First-principles data

Compound  Symmetry  Case  Functional  Remark  Result  measured
HfGeN₂O(010) surface  Cc  6.2 Å film  r2SCAN  -  mean distance to the nearest neighbour 1.830 Å; distance between the film's outermost nuclei 6.144 Å; shortest distance between two atoms 1.721 Å  -
γ-H4NBr  P4/nmm  sheet, 1 layer  r²SCAN+D3(BJ)  -  energy of formation -0.6 eV/atom  -
Sn₂PdAu₃In₃  P3m1  neutral indium vacancy (4-fold site), 36-atom cell, from the pure elements  r2SCAN  doubtful: a reported test of magnetic order or of stability may not show what is said of it  defect formation energy 0.7 eV  -
CaF2  Fm-3m  (311) surface, 21.2 Å film  r2SCAN  -  ionization energy 7.7 eV  CaF2 (Fm-3m): ionisation energy 11.96 eV (printed as work function, Fermi energy plus half the gap)
HfH₂Se₂  C2/m  -  PBEsol  doubtful: it relaxed to a cell whose proportions differ from the given one's by over 8%  energy of formation -0.8 eV/atom  -
CsCrTe2  R3m  neutral Te vacancy (site 1 of 2), 28-atom cell, from the pure elements  revTPSS  doubtful: it includes the strain energy of another functional's geometry  defect formation energy 2.4 eV  -
Al₂Co₃Fe  P4/mmm  nickel substitutional on cobalt (8-fold site), 1 in 12  PBEsol  -  net spin moment of the cell 20.84 μB; largest spin moment on one atom 2.816 μB  -
TiZrSe₄  P2/m  sodium substitutional on titanium, 25% Na  r²SCAN+rVV10  -  density of states within about 0.4 eV of the Fermi level 0.410 states/eV per atom  -
Li₂O (dilithium oxide)  P4₂/mnm  (001) surface plane, 4.6 Å film  HISS  -  calculated smallest direct gap 4.777 eV  -
wurtzite MgSe  P63mc  Si substituting for Se, 1 in 36  MACE-MPA-0 (machine-learned potential)  -  substitution energy 4.6 eV  -
Cu₈Sb  -  thin film exposing the (110) face, about 11 Å thick  MS1  -  density of states within about 0.2 eV of the Fermi level 0.302 states/eV per atom  -
Zn2SeTe  Cm  I substituting for Se (site 2 of 2), 25% I  r2SCAN  -  lattice constant a 14.09 Å; lattice constant b 4.301 Å; lattice constant c 7.311 Å; mean distance from the doped site to its 4 nearest neighbours 2.868 Å; change in volume per atom 6.763 %  -
Cu₃Ti₂Si(10-10) surface  P6₃/mmc  12.6 Å film  PBEsol  -  density of states within about 0.2 eV of the Fermi level 0.681 states/eV per atom; spin polarisation near the Fermi level 12.51 %; largest spin moment on one atom 0.982 μB  -
FeW15B8  Imm2  -  PBEsol  -  density of states within about 0.4 eV of the Fermi level 0.543 states/eV per atom; spin polarisation near the Fermi level -6.99 %; largest spin moment on one atom 1.193 μB  -
TiCoPtGa  -  (100) film, about 10 Å thick, with Pb for the outermost Ga  r2SCAN  -  work function 4.3 eV  -
RhLaGeO(100) surface  P4/nmm  10.3 Å film  r2SCAN  -  density of states within about 0.2 eV of the Fermi level 0.239 states/eV per atom  -
Sn₃TiS₅Se₃  P1  neutral selenium vacancy (site 1 of 3), 24-atom cell, from the pure elements  r2SCAN  doubtful: it includes the strain energy of another functional's geometry  defect formation energy 1.2 eV  -
Ag₂ThRb₂Se₄  C2/m  neutral selenium-on-silver antisite, 27-atom cell, from the pure elements  r2SCAN  -  defect formation energy 1.3 eV  -
AlPd₃(101) surface  I4/mcm  8.9 Å film  PBEsol  -  surface energy 1.7 J/m2  -
Al₂SrTe₄  -  thin film exposing the (100) face, about 12 Å thick (on the ordered crystal's own axes), with Se for the outermost Te  TASK  -  ionization energy 5.7 eV  -
GeTiSe3  R-3  sheet, 2 layers  rVV10  doubtful: the cells may differ in a second way, such as a distortion that only some of them made, so their differences needn't come from the stated change  cleavage energy 0.0 J/m2  -
HgCdSSe  P3m1  -  HSE12s  -  calculated widest gap near the Fermi level 0.575 eV; calculated gap between filled and empty levels 0.575 eV  -
zinc orthosilicate-II  -  hydrogen substitutional on oxygen, 1 in 16  r²SCAN+D4  -  substitution energy 6.0 eV  -
IrLiF₆  R-3  -  PBEsol  -  net moment 0.2 μB/atom  -
PdRuZr₂  P4/mmm  -  r2SCAN  -  lattice constant a 3.254 Å; lattice constant c 6.778 Å  -
Ru₆MgAs₄  P-6m2  -  r2SCAN  -  lattice constant a 7.213 Å; lattice constant c 3.663 Å  -
Mg2C3  Pnnm  (001) surface, 5.6 Å film  MS-PBEl  -  electron affinity 2.3 eV  -
enargite-type copper(I) tetrathiophosphate  -  hafnium substitutional on copper (site 1 of 2), 1 in 12  mTASK  -  net spin moment of the cell 1 μB; largest spin moment on one atom 0.304 μB  -
RuWO₄(100) surface  Cmmm  10.2 Å film  r2SCAN  -  surface energy 1.8 J/m2  -
Zn₂Sn₂P₂BiSb  P1  -  r2SCAN  doubtful: the gap is so narrow that the bands may be inverted  hole mass (harmonic mean over directions) 0.120 m_e  -
Sr2Rh3PdGe4  P-4m2  neutral H interstitial, 30-atom cell  rev-vdW-DF2  -  density of states within about 0.4 eV of the Fermi level 0.601 states/eV per atom  -
cubic antiperovskite Ca3GeO  Pm-3m  Si substituting for O, 1 in 8  r²SCAN+D3(BJ)  doubtful: the moment doesn't fit the electron count, so bands are partly filled on this k-mesh  net spin moment of the cell 1.229 μB; largest spin moment on one atom 0.310 μB  -